DFT results

When the mean line of the regular Si atoms inside the amorphous Si3N4 in a stack of Si₃N₄ layer on the (111) surface of silicon is calculated with PBEsol ΔSCF on HSE06 geometries (remark: one small model of the interface; includes this model's interface dipole), the core-level Si 2p binding energy (from the valence band maximum of Si, calibrated to one measured line) is 101.97 eV.